Computed values

CSi (space group P6_3mc, #186), interstitial helium at the basal 90° Shockley partial with an carbon core, 4H polytype, Burgers vector 1/3⟨1-100⟩, line along ⟨11-20⟩, glide plane (0001), core structure: glide set, with the single-period reconstruction, one defect per 12.3 Å of line / r2SCAN / nearest-neighbour distance of He in the bulk, charge state 0 2.01 angstrom / Löwdin charge of He in the bulk, charge state 0 0.11 e / relaxation volume Ω_rel in the bulk for charge state 0 3.5 Å³